DFT results

## LuFeAl2 (space group Cmcm)
DFT (PBEsol) results
magnetic moment per atom: 0.17 μB per atom

## YRhWO6 (yttrium rhodium tungsten oxide) (space group Pna21, #33)
DFT (r2SCAN) results
magnetic moment per atom: 0.00 μB per atom

## Hg2OS (space group P2)
r2SCAN+rVV10 results
magnetic moment per atom: 0.00 μB per atom

## Ti3OsReO10 (space group P-421m)
r2SCAN+U results
magnetic moment per atom: 0.00 μB per atom

## Ni-Pd compound NiPd2 (space group P4/mmm, #123)
DFT (r2SCAN) results
magnetic moment per atom: 0.52 μB per atom

## Z phase (CrTaN)
DFT (r2SCAN) results
magnetic moment per atom: 0.00 μB per atom

## YAuRu2O6 (yttrium gold ruthenium oxide) (space group P21/c, #14)
DFT (r2SCAN) results
magnetic moment per atom: 0.00 μB per atom

## Tc9Ge (technetium germanide) (space group Amm2, #38)
DFT (r2SCAN) results
magnetic moment per atom: 0.00 μB per atom